DFT results

We ran PBEsol+DMFT on BaMg2MnSe4 (P21/m) and found that its largest lasting moment of a d shell in the paramagnet is 4.692 μB and its largest instantaneous moment of a d shell is 4.725 μB.